film of C15 NdPt2(110) on TaN(10-11) (P-62m) / r2SCAN+rVV10 / ideal work of separation: 3.05 J/m^2 / closest atomic contact across the interface: 2.42 Å / Φ(NdPt2) − Φ(TaN): -1.14 eV
film of Pu2C3-type Y2C3(110) on tetragonal SnO2(100) / r2SCAN+rVV10 (remark: this method failed a lab check: work of separation) / ideal work of separation: 3.55 J/m^2
film of fluorite CaF2(110) on hexagonal AlN(11-20) / r2SCAN+rVV10 / ideal work of separation: 1.32 J/m^2 / closest atomic contact across the interface: 1.77 Å / interface dipole Δ: -2.21 eV
film of bcc Cr(110) on hexagonal WSe2(0001) / r2SCAN+rVV10 (remark: this method failed a lab check: work of separation) / ideal work of separation: 1.23 J/m^2
film of bcc V(110) on cubic FeNi3(100) / r2SCAN+rVV10 / ideal work of separation: 5.99 J/m^2 / closest atomic contact across the interface: 2.43 Å / Φ(V) − Φ(FeNi3): 0.18 eV
P42/mnm RuO2(100) on I4/mmm Ba2ZnN2(001) / r2SCAN+rVV10 (remark: this method failed a lab check: work of separation) / ideal work of separation: 1.26 J/m^2
P21/c Pt5Se4(001) on Fm-3m Co2MnSi(110) / r2SCAN+rVV10 / ideal work of separation: 2.00 J/m^2 / closest atomic contact across the interface: 2.45 Å / Φ(Pt5Se4) − Φ(Co2MnSi): 0.66 eV
scheelite-type BaWO4(101)/Cu(111) interface / r2SCAN+rVV10 (remark: this method failed a lab check: a work of adhesion's change between two substrates) / ideal work of separation: 0.49 J/m^2 / W_adh (upper limit 2 × metal surface energy): 0.49 J/m^2 / wetting angle θ: 138 deg
film of InSe(0001) (P63/mmc) on orthorhombic SiS2(100) / r2SCAN+rVV10 / ideal work of separation: 0.13 J/m^2 / closest atomic contact across the interface: 3.65 Å / interface dipole Δ: 0.08 eV
Fddd TiGe2(111) on Pm-3m PrHg(100) / r2SCAN+rVV10 / ideal work of separation: 2.78 J/m^2 / closest atomic contact across the interface: 2.87 Å / Φ(TiGe2) − Φ(PrHg): 1.24 eV
I4/mmm KrF2(112) on Pm-3m BaSnO3(110) / r2SCAN+rVV10 / ideal work of separation: 2.38 J/m^2 / closest atomic contact across the interface: 1.95 Å / interface dipole Δ: 1.16 eV
P63/mmc Tc(10-10) on Pm-3m TiTc(100) / r2SCAN+rVV10 / ideal work of separation: 5.45 J/m^2 / closest atomic contact across the interface: 2.36 Å / Φ(Tc) − Φ(TiTc): 0.40 eV
Mo(110) on BeO(11−20) (wurtzite structure) / r2SCAN+rVV10 (remark: this method failed a lab check: a work of adhesion's change between two substrates) / ideal work of separation: 1.17 J/m^2 / W_adh (upper limit 2 × metal surface energy): 1.17 J/m^2 / wetting angle θ: 131 deg
film of monoclinic Lu2WO6(001) on cubic Gd2O3(110) / r2SCAN+rVV10 / ideal work of separation: 2.58 J/m^2 / closest atomic contact across the interface: 1.89 Å / interface dipole Δ: 2.09 eV
film of tetragonal MgAs4(100) on cubic SiGe(110) / r2SCAN+rVV10 / ideal work of separation: 1.13 J/m^2 / closest atomic contact across the interface: 2.34 Å / interface dipole Δ: -0.91 eV
film of hexagonal YGa2(11-20) on rhombohedral Pt3Te4(0001) / r2SCAN+rVV10 / ideal work of separation: 1.35 J/m^2 / closest atomic contact across the interface: 2.65 Å / Φ(YGa2) − Φ(Pt3Te4): -0.41 eV
Cmcm Ta3N5(110) on P4/nmm WO3(001) / r2SCAN+rVV10 / ideal work of separation: 0.69 J/m^2 / closest atomic contact across the interface: 2.12 Å / interface dipole Δ: -0.59 eV
film of orthorhombic SrBi2Ta2O9(100) on cubic Ar(100) / r2SCAN+rVV10 / ideal work of separation: 0.11 J/m^2 / closest atomic contact across the interface: 3.24 Å / interface dipole Δ: 0.33 eV
film of tetragonal WSi2(001) on tetragonal AlInAs2(100) [zincblende (110)] / r2SCAN+rVV10 (remark: this method failed a lab check: work of separation) / ideal work of separation: 1.55 J/m^2
film of L12 HfIr3(100) on orthorhombic Ba3P4(010) / r2SCAN+rVV10 (remark: this method failed a lab check: work of separation) / ideal work of separation: 3.25 J/m^2
film of monoclinic HfS3(001) on cubic CdTe(110) / r2SCAN+rVV10 / ideal work of separation: 0.20 J/m^2 / closest atomic contact across the interface: 3.72 Å / interface dipole Δ: -0.09 eV
film of fcc Au(100) on tetragonal SnO(001) / r2SCAN+rVV10 (remark: this method failed a lab check: work of separation) / ideal work of separation: 1.17 J/m^2
film of cubic RuAl(111) on monoclinic NbTe2(20-1) / r2SCAN+rVV10 / ideal work of separation: 2.05 J/m^2 / closest atomic contact across the interface: 2.52 Å / Φ(RuAl) − Φ(NbTe2): -0.45 eV
film of tetragonal MgSiAs2(100) on chalcopyrite MgGeAs2(100), fit 3 / r2SCAN+rVV10 / work of separation W_sep: 2.58 J/m^2 / minimum atom–atom separation across the interface: 2.44 Å / interface dipole Δ: 0.11 eV
film of cubic HfN(100) on cubic YSb(100) / r2SCAN+rVV10 / ideal work of separation: 1.72 J/m^2 / closest atomic contact across the interface: 2.66 Å / Φ(HfN) − Φ(YSb): -1.12 eV
film of monoclinic SrAl4O7(001) on orthorhombic Rb2ZnCl4(010) / r2SCAN+rVV10 / ideal work of separation: 0.66 J/m^2 / closest atomic contact across the interface: 1.95 Å / interface dipole Δ: 0.26 eV
Sb(0001) on V-ended VB2(0001) (aluminium diboride structure) / r2SCAN+rVV10 / ideal work of separation: 2.74 J/m^2 / W_adh (upper limit 2 × metal surface energy): 0.60 J/m^2 / wetting angle θ: 0 deg / interfacial distance: 2.12 Å
R-3m Ti5Al2C3(0001) on P42/nmc ZrO2(001) / r2SCAN+rVV10 (remark: this method failed a lab check: work of separation) / ideal work of separation: 3.28 J/m^2
film of bcc Ta(110) on tetragonal BaTe3(100) / r2SCAN+rVV10 (remark: this method failed a lab check: work of separation) / ideal work of separation: 2.73 J/m^2
film of tetragonal Pd4Se(001) on tetragonal Fe2B(001) / r2SCAN+rVV10 / ideal work of separation: 4.42 J/m^2 / closest atomic contact across the interface: 2.16 Å / Φ(Pd4Se) − Φ(Fe2B): -0.72 eV
Pm-3m LaCd(110) on P21/m Pt6Si5(001) / r2SCAN+rVV10 / ideal work of separation: 2.92 J/m^2 / closest atomic contact across the interface: 2.79 Å / Φ(LaCd) − Φ(Pt6Si5): -1.87 eV
film of tetragonal ZrO2(001) on rhombohedral GeTe(11-20) / r2SCAN+rVV10 / ideal work of separation: 0.36 J/m^2 / closest atomic contact across the interface: 2.19 Å / interface dipole Δ: -0.19 eV